First-principles data

## polar orthorhombic (Pca21) Hf0.5Zr0.5O2 with Sc on 12.5% of the cation sites and compensating vacancies on 3.12% of the O sites, clamped to the polar phase's (001) plane at -2% biaxial strain, in its own lowest orientation, one quasi-random Hf14Zr14Sc4O62 cell
r2SCAN results
remark: not checked against measurements; the polar phase is strongly distorted
energy relative to the polar Pca21 film: -23.7 meV per formula unit

## vacancy-compensated Al-doped HfO₂ (monoclinic, P21/c) with 12.5% Al on cation sites and 3.12% vacancies on O sites, epitaxially strained to the (111) plane of the polar phase at -2% biaxial strain, in its own lowest-energy orientation, single Hf₂₈Al₄O₆₂ SQS
HSE06 on r2SCAN+rVV10 geometries results
remark: not checked against measurements; a more distorted form of the stress-free polar phase is lower
energy relative to the polar Pca21 film: -85.1 meV per formula unit

## antipolar orthorhombic (Pbca) HfO2 with La on 6.25% of the cation sites and Ta on 6.25% of the cation sites, clamped to the polar phase's (001) plane at +2% biaxial strain, in its own lowest orientation, one quasi-random Hf28La2Ta2O64 cell
r2SCAN+rVV10 results
remark: not checked against measurements
energy relative to the polar Pca21 film: -20.8 meV per formula unit

## Y-doped antipolar orthorhombic Pbca HfO₂ with 6.25% Y on the cation sites and 1.56% charge-compensating O vacancies on the O sites, epitaxially strained to the (001) plane of the polar phase at +2% biaxial strain, in its own lowest-energy orientation, single Hf₃₀Y₂O₆₃ SQS
r2SCAN+rVV10 results
remark: not checked against measurements
energy relative to the polar Pca21 film: -23.9 meV per formula unit

## Hf₀.₅Zr₀.₅O₂ in the tetragonal P42/nmc structure with Ga replacing 12.5% of the cations, charge-balanced by vacancies on 3.12% of the O sites, epitaxially strained to the (111) plane of the polar phase at 0% biaxial strain, in its own lowest-energy orientation, single Hf₁₄Zr₁₄Ga₄O₆₂ SQS
HSE06 on r2SCAN+rVV10 geometries results
remark: the same calculation in r2SCAN+rVV10 missed its lab check; the tetragonal cell is distorted, and is tetragonal only on average
energy relative to the polar Pca21 film: -22.9 meV per formula unit

## polar orthorhombic Hf₀.₅Zr₀.₅O₂ (space group 29) with cation-site Be at 3.12% and compensating O vacancies on 1.56% of the O sublattice, epitaxially strained to the (111) plane of the polar phase at 0% biaxial strain, in its own lowest-energy orientation, single Zr₁₆Hf₁₅BeO₆₃ SQS
PBEsol results
remark: not checked against measurements
energy relative to the polar Pca21 film: 0.0 meV per formula unit

## vacancy-compensated In-doped HfO₂ (monoclinic, P21/c) with 6.25% In on cation sites and 1.56% vacancies on O sites, epitaxially strained to the (111) plane of the polar phase at -2% biaxial strain, in its own lowest-energy orientation, single Hf₃₀In₂O₆₃ SQS
HSE06 on r2SCAN+rVV10 geometries results
remark: not checked against measurements; the monoclinic phase is strongly distorted
energy relative to the polar Pca21 film: -24.7 meV per formula unit

## Zn-doped antipolar orthorhombic Pbca ZrO₂ with 3.12% Zn on the cation sites and 1.56% charge-compensating O vacancies on the O sites, epitaxially strained to the (001) plane of the polar phase at +2% biaxial strain, in its own lowest-energy orientation, single Zr₃₁ZnO₆₃ SQS
HSE06 on r2SCAN+rVV10 geometries results
remark: not checked against measurements
energy relative to the polar Pca21 film: -6.5 meV per formula unit

## vacancy-compensated Sr-doped Hf₀.₅Zr₀.₅O₂ (monoclinic, P21/c) with 3.12% Sr on cation sites and 1.56% vacancies on O sites, epitaxially strained to the (001) plane of the polar phase at +3% biaxial strain, in its own lowest-energy orientation, single Zr₁₆Hf₁₅SrO₆₃ SQS
HSE06 on r2SCAN+rVV10 geometries results
remark: not checked against measurements
energy relative to the polar Pca21 film: -111.1 meV per formula unit